{"compound": "hydroxylated α-cristobalite SiO₂(101) (single silanols, 4.9 OH/nm²)", "system": "band of the bend of OH bonded to Hf and Si (one mode per cell) at the reacting site before the step O-HfBr3* + H2O → O-HfBr2(OH)* + HBr (earlier: HfBr4 binds at O-H and loses Br as HBr), in-plane cell area of 1.6 nm²", "method": "r²SCAN+rVV10", "remark": "such values missed their lab check in r2SCAN+rVV10", "vibrational frequency in the harmonic approximation [cm^-1]": 1151, "harmonic vibrational frequency upon H-to-D isotopic substitution [cm^-1]": 873}
{"compound": "bare Al(111) slab", "system": "N atom (bonded to 2 C and Si, and to Al of the surface) of intact adsorbed SiMe2(NMe2)2, 0.91 nm⁻² coverage", "method": "r²SCAN on r²SCAN+rVV10 geometries", "Bader effective charge of nitrogen in the ground state [e]": -1.57}
{"compound": "wurtzite AlN", "space_group": "P63mc", "system": "Hf on Al's site next to Li on Al's site, in its lowest form at each charge", "method": "HSE06", "remark": "not checked against measurements", "defect level E(0/-1) − E_v, hydrostatic strain with ΔV/V₀ = -1.5% [eV]": 1.258, "defect level E(0/-1) − E_v, hydrostatic strain with ΔV/V₀ = +1.5% [eV]": 1.288, "thermodynamic transition level ε(0/-1) relative to the valence band maximum under -2% biaxial strain in the (001) plane [eV]": 1.511, "thermodynamic transition level ε(0/-1) relative to the valence band maximum under +2% biaxial strain in the (001) plane [eV]": 1.054, "thermodynamic transition level (0/-1) relative to the valence band maximum, uniaxial stress along [100] giving -1% strain, energetically preferred orientation [eV]": 1.326, "thermodynamic transition level (0/-1) relative to the valence band maximum, uniaxial stress along [100] giving +1% strain, energetically preferred orientation [eV]": 1.228}
{"compound": "near-interface Ga_Hf in an a-HfO₂/a-InGaZnO₄ stack", "system": "d = 1.7 Å from interface 2 into a-HfO₂, local coordination 6 × O", "method": "HISS", "remark": "one site in one model; shallow levels aren't counted", "equilibrium charge state for E_F = E_VBM of a-InGaZnO₄ [e]": 1, "equilibrium charge state at E_F = E_C in a-InGaZnO₄ [e]": -1}
{"compound": "alpha-gallium nitride", "system": "N-N pair (Nᵢ–Nᵢ), charge +1, C1 symmetry, local vibrational mode: the highest of 7, shared by the defect's N and N", "method": "r²SCAN", "vibrational frequency in the harmonic approximation [cm^-1]": 1256, "vibrational frequency in the harmonic approximation with both defect N atoms labeled as ¹⁵N rather than ¹⁴N [cm^-1]": 1217}
{"compound": "amorphous Ga-Zn oxide (Ga:Zn = 5:1)", "system": "O atom (bonded to 2 Ga and 1 Zn; 2.67 Å from the defect) at an O vacancy with one H 2.2 Å away (charge -1; as H on metal; the missing O was bonded to 2 Ga and 1 Zn; the metals nearest to the vacant site are Ga at 1.4 Å, Ga at 1.6 Å, Zn at 2.4 Å, Ga at 2.7 Å and Zn at 3.1 Å)", "method": "r²SCAN", "remark": "not checked against measurements; a learned potential made the glass; metals trap two of the electrons; without the cell's charged background, about 0.2 eV higher per unit of positive charge; with the core hole its sign may differ", "O 1s binding energy shift without final-state effects, relative to the O average in the defect-free film [eV]": -0.50, "initial-state chemical shift of the O 1s XPS binding energy from the same atom's defect-free value [eV]": -0.33}
{"compound": "amorphous InGaO_x (In/Ga = 1/2)", "system": "Ga atom (bonded to 4 O at 1.83 to 1.88 Å) (the lower in coupling of 2 such), defect-free, melt-quenched sample 3", "method": "r²SCAN with semicore states", "remark": "such values missed their lab check; a learned potential made the glass", "⁷¹Ga C_Q [MHz]": -12.1}
{"compound": "bare ruthenium (0001) substrate", "system": "band of the wag of CH2 bonded to C and three Ru (one mode per cell) at the reacting site before the step ZnEt* → Zn* + Et* (earlier: ZnEt2 dissociates at its bond to Et), in-plane cell area of 1.0 nm²", "method": "PBEsol", "remark": "not checked against measurements", "per-cell infrared absorption intensity for light polarized normal to the surface [km/mol]": 0.1}
{"compound": "regular Si-Si bond + 2 Cl, SiO₂/Si(001) interface, model 2", "system": "1.9 angstroms inside the silicon from interface 1", "method": "HISS", "remark": "one site in one model; the defect moves or rebonds away from this site; its rebonding leaves an atom further out short of a bond; not checked against measurements", "total detachment energy of 2 Cl to free atoms at unchanged charge state +2 [eV]": 4.78, "total detachment energy of 2 Cl to free atoms at unchanged charge state +1 [eV]": 4.89}
{"compound": "ZnO(10-10) (wurtzite), fluorinated, 11.9 F per square nanometre", "system": "I atom (bonded to 2 Zn of the surface) of reacted SiH2I2 (split into FH2ISi (with F from the slab, with no bond to the surface) and I (on Zn)), 0.75 nm⁻² coverage", "method": "HSE06 ΔSCF on r²SCAN+rVV10 geometries", "remark": "its lab check passed, but had no case like this; the surface is metastable, as it has a lower form; other products may be lower", "E_B(I 3d5/2) (adsorbate-free surface E_vac = 0, calibrated to one experimental line) [eV]": 626.64}
{"compound": "amorphous 5:1:3 indium-gallium-zinc oxide", "system": "nearest metal to an H on metal at an O vacancy holding one H (charge +1)", "method": "LAK ΔSCF on r²SCAN geometries", "remark": "not checked against measurements; a learned potential made the glass; some sites aren't minima in HSE06; some sites include a lasting rearrangement of the glass", "1-standard-deviation spread of the In 3d XPS chemical shift over the 7 sites at which that atom is indium [eV]": 0.28}
{"compound": "SiCl₄* → SiCl₃* + Cl* on Si-terminated NiSi₂(111) with 13.0 Si/nm² preadsorbed", "system": "in-plane cell area 1.15 nm²", "method": "rev-vdW-DF2", "remark": "this method missed its lab check on clean surfaces' barriers; the surface itself rearranges; the saddle is mainly another motion than the bond's breaking", "reverse activation barrier from the separately adsorbed products [eV]": 1.47}
{"compound": "β-gallium(III) oxide", "space_group": "C2/m", "system": "Mg-Si pair (Mg(Ga)–Si(Ga)), charge +1, spin 1/2, on the Ga site with 4 O at a mean 1.84 Å and the Ga site with 6 O at a mean 2.00 Å, about C1 symmetry, nucleus: Ga with 6 O at 1.94 to 2.09 Å, 2.09 Å from the atom with the most spin", "method": "HSE06", "⁶⁹Ga nuclear quadrupole coupling eQV_zz/h [MHz]": 19.8, "η": 0.12, "spin density integrated over the atom's Voronoi cell [electrons]": -0.006, "net s-electron spin within the atom's projector augmented-wave sphere [electrons]": -0.003, "spin-up minus spin-down p occupation in the atom's PAW sphere [electrons]": -0.005}
{"compound": "gaseous SiFBr3", "system": "name: tribromofluorosilane", "method": "binary-encounter-Bethe (BEB) theory on G0W0 levels//ωB97X-D3(BJ)", "remark": "not checked against measurements", "total EI cross section (100 eV) [Å²]": 14.7, "total EI cross section (200 eV) [Å²]": 11.4, "total EI cross section (500 eV) [Å²]": 6.53, "total EI cross section (1000 eV) [Å²]": 3.92}
{"compound": "alpha-aluminum oxide", "system": "F-Ge pair (F(O)–Ge(Al)), charge -1, spin 1/2, about C1 symmetry, nucleus: O with 4 Al at 1.87 to 1.98 Å, 2.89 Å from the atom with the most spin", "method": "PBEsol on HSE06 geometries", "remark": "this charge is never the stable one", "¹⁷O hyperfine coupling (A_xx + A_yy + A_zz)/3 [MHz]": -76.7, "¹⁷O anisotropic hfi parameter (A∥ − a)/2 [MHz]": -5.53, "e²qQ/h for ¹⁷O [MHz]": 2.33, "spin density integrated over the atom's Voronoi cell [electrons]": 0.060}
{"compound": "HfSiO4", "space_group": "I41/amd", "system": "Co on Hf's site, charge -1, spin 2, about C2v symmetry", "method": "PBEsol on HSE06 geometries", "sum of Co atomic spin populations [electrons]": 3.01, "sum of Hf atomic spin populations [electrons]": 0.01, "sum of O atomic spin populations [electrons]": 0.94, "sum of Si atomic spin populations [electrons]": 0.03}
{"compound": "Pbcn-phase HfO₂ with Be substituting 3.12% of the cations, compensated by O vacancies at 1.56% of O sites", "system": "coherent with the (001) plane of the polar phase at -2% biaxial strain, in its own most stable orientation, one SQS supercell (Hf₃₁BeO₆₃)", "method": "r²SCAN+rVV10", "remark": "not checked against measurements", "total energy difference with respect to the Pca2_1 ferroelectric film [meV per formula unit]": 30.2}
{"compound": "CuAl₂ (copper dialuminide)", "space_group": "I4/mcm", "system": "F-vacancy pair (Fᵢ–Vac(Al))", "method": "PBEsol", "remark": "not checked against measurements", "formation energy relative to the most stable F site in the extreme Cu-rich limit, where a native defect has zero formation energy [eV]": 0.56, "formation energy relative to the most stable F site in the extreme Al-rich limit, where a native defect has zero formation energy [eV]": 1.01, "relative formation energy of F (most stable site = 0) at chemical potentials midway between the two limits [eV]": 0.78}
{"compound": "beta-silicon nitride", "system": "substitutional Re impurity at the Si site (Re(Si)), charge +1, spin 1, about Cs symmetry, nucleus: N with 2 Si at 1.76 Å and 1 Re at 1.94 Å, 1.94 Å from the atom with the most spin", "method": "DD-PBE0 on HSE06 geometries", "isotropic part of the nitrogen-14 hyperfine tensor [MHz]": -2.18, "¹⁴N anisotropic hyperfine constant b (A∥ = a + 2b) [MHz]": 2.38, "¹⁴N quadrupole coupling constant e²qQ/h [MHz]": -1.67, "spin density integrated over the atom's Voronoi cell [electrons]": 0.135}
{"compound": "Ir (iridium)", "space_group": "Fm-3m", "system": "atomic F adsorbate on the (111)-oriented surface, unreconstructed stepped (332) slab, type-B close-packed step edge with a triangular microfacet, terraces 12.5 Å across, 8.1 Å of step per F atom", "method": "PBEsol", "remark": "the same calculation in r2SCAN+rVV10 missed its lab check", "terrace-to-step segregation energy (lowest-energy site on each, positive for enrichment at steps) [eV]": 0.56, "change in step energy per unit length on moving F from the terrace to the step [meV/Å]": -68, "base-10 logarithm of the occupation of the most favourable step site relative to the most favourable terrace site (dilute Boltzmann approximation, 25 °C)": 9.4, "base-10 logarithm of the occupation of the most favourable step site relative to the most favourable terrace site (dilute Boltzmann approximation, 200 °C)": 5.9, "base-10 logarithm of the occupation of the most favourable step site relative to the most favourable terrace site (dilute Boltzmann approximation, 400 °C)": 4.2}
{"compound": "bare (110) face of GaAs", "system": "surface Ga atom (bonded to 3 As, and to N of the adsorbate; 0.4 Å below the adsorbate-free surface's top heavy atom) beside intact adsorbed HNMe2, 0.74 nm⁻² coverage", "method": "r²SCAN on r²SCAN+rVV10 geometries", "Bader effective charge of gallium in the ground state [e]": 0.83, "Bader charge on Ga in the core-hole state, including the charge of the hole [e]": 0.79}
{"compound": "ferroelectric orthorhombic hafnia", "system": "Zr-vacancy pair (Zr(Hf)–Vac(O)), charge +1, spin 1/2, on the O site with 3 Hf at a mean 2.10 Å, about C1 symmetry, nucleus: Zr with 6 O at 2.11 to 2.21 Å, part of the defect and with the most spin", "method": "r²SCAN on HSE06 geometries", "remark": "the isotropic part is numerically unsure by about 3 MHz; the electron may be partly the host's own; the isotropic part lacks core polarization; in a test radical the isotropic part was over 25% off the all-electron value", "⁹¹Zr isotropic hyperfine coupling constant [MHz]": -120}
{"compound": "amorphous In-Ga-Zn oxide (In:Ga:Zn = 10:1:1)", "system": "Zn atom (bonded to 5 O; to 4 O without the defect; 2.49 Å from the defect) at interstitial H (charge +1; as a hydroxyl; nearest metals Zn at 2.5 Å, In at 2.7 Å, In at 2.8 Å, In at 2.8 Å and In at 3.4 Å)", "method": "HSE06 on r²SCAN geometries", "remark": "such values missed their lab check; a learned potential made the glass", "nuclear quadrupole coupling constant C_Q of ⁶⁷Zn [MHz]": -16.2}
{"compound": "amorphous InZnO_x (In/Zn = 5/1)", "system": "O atom (bonded to 2 In and 2 Zn; to 1 In and 2 Zn without the defect; 3.66 Å from the defect) at interstitial H (charge -1; as a hydroxyl; nearest metals In at 2.4 Å, Zn at 2.5 Å, In at 2.7 Å, In at 2.9 Å and In at 2.9 Å)", "method": "r²SCAN", "remark": "not checked against measurements; a learned potential made the glass; it may ionize in a larger cell; metals trap two of the electrons, and in HSE06 such forms are almost never as stable as charge +1; without the cell's charged background, about 0.2 eV higher per unit of positive charge; with the core hole its sign may differ", "O 1s binding energy shift without final-state effects, relative to the O average in the defect-free film [eV]": -0.27, "initial-state chemical shift of the O 1s XPS binding energy from the same atom's defect-free value [eV]": 0.23}
{"compound": "free-standing (111) slab of polar orthorhombic (Pca21) HfO₂ with 6 cation layers", "system": "polar axis c, with 1 × (OH⁻ added on the positive face and H⁺ added on the negative face), doped with 1 Al for Hf and 1 interstitial H per 45 Å² cell, dopants in the middle layers", "method": "LDA on r²SCAN+rVV10 geometries", "remark": "not checked against measurements", "solution energy E_sol of Al from corundum and H₂O, with release of monoclinic HfO₂ [eV per Al]": 0.843}
{"compound": "bare Si(111), with adatoms and rest atoms (2×2)", "system": "surface Si atom (bonded to 3 Si, and to Cl of the adsorbate; 1.2 Å below the adsorbate-free surface's top heavy atom) beside reacted ZrCl4 (split into Cl3Zr (on Si) and Cl (on Si)), 0.65 nm⁻² coverage", "method": "PBEsol ΔSCF on r²SCAN+rVV10 geometries", "remark": "its lab check passed, but had no case like this; the real surface's full reconstruction is left out; other products may be lower", "E_B(Si 2p3/2) (adsorbate-free surface E_vac = 0, calibrated to one experimental line) [eV]": 105.04, "Si 2p3/2 relative binding energy (substrate line set to zero) [eV]": 0.82}
{"compound": "amorphous InGaO_x (In/Ga = 2/1)", "system": "O atom (neighbours In at 2.10 Å (which has 5 O), In at 2.12 Å (6 O), In at 2.13 Å (5 O), In at 2.56 Å (6 O); 2.59 Å from the defect) at interstitial H (charge -1; as H on metal; nearest metals Ga at 1.5 Å, In at 2.5 Å, Ga at 2.6 Å, Ga at 3.1 Å and In at 3.4 Å)", "method": "LAK on r²SCAN geometries", "remark": "such values missed their lab check; a learned potential made the glass; usually not the lowest form at this charge; includes a lasting rearrangement of the glass", "C_Q(¹⁷O) [MHz]": 3.44, "quadrupole asymmetry parameter η": 0.11}
{"compound": "CH₃CHI adsorbed on a (111) rhodium surface already carrying 1.9 acetylacetonate groups per square nanometer", "system": "1.57 nm² cell, acac: acetylacetonate", "method": "rev-vdW-DF2", "remark": "this method missed its lab check on clean surfaces", "formation energy referenced to gas-phase CH₄, HI and H₂ [eV]": 0.56}
{"compound": "OH-terminated amorphous InGaZnO₄ (6.9 OH/nm²)", "system": "reaction O-In(acac)2* + H2O → O-In(OH)(acac)* + Hacac (co-reactant's ligand exchange; following O-H* + In(acac)3 → O-In(acac)2* + Hacac; the grafted In is bonded to two O of the surface), A = 1.16 nm² per surface cell", "method": "RPBE//r²SCAN+rVV10", "remark": "not checked against measurements; one patch of a glass that a learned potential made", "reaction energy for the lowest-energy site found, between separated reactants and separated products [eV]": -0.72}
{"compound": "gas-phase ligand exchange between HfI₄ and BCl₃ to form HfClI₃ and BCl₂I", "method": "transition-state theory with Eckart tunneling on PW6B95-D3(BJ)//ωB97X-D3(BJ)", "remark": "not checked against measurements", "log10 rate constant (cm3 molecule-1 s-1, 100 °C, high-P limit)": -17.7, "log10 rate constant (cm3 molecule-1 s-1, 200 °C, high-P limit)": -17.0, "log10 rate constant (cm3 molecule-1 s-1, 300 °C, high-P limit)": -16.5, "log10 rate constant (cm3 molecule-1 s-1, 400 °C, high-P limit)": -16.1}
{"compound": "rutile germania", "space_group": "P4₂/mnm", "system": "substitutional K impurity at the Ge site (K(Ge))", "method": "r²SCAN", "unpaired electron count at charge -2": 1, "unpaired electron count at charge -3": 0.0}
{"compound": "sphalerite zinc selenide", "system": "substitutional Bi impurity at the Zn site (Bi(Zn))", "method": "r²SCAN with HSE06 band edges + a polaron self-interaction correction", "ZPL for capture of a valence-band hole (initial charge state 0) [eV]": 1.91, "Franck–Condon relaxation energy on hole trapping by the 0 charge state [eV]": 0.56, "average phonon energy ⟨ħω⟩ for hole trapping at a defect of charge 0 [meV]": 14, "lower bound to the Huang-Rhys S factor for hole capture at a centre in charge state 0": 40.5, "classical energy barrier for hole capture by multiphonon emission at charge 0 [eV]": 0.80, "FWHM at 300 K of the luminescence from hole capture by a centre of charge 0 [eV]": 0.41}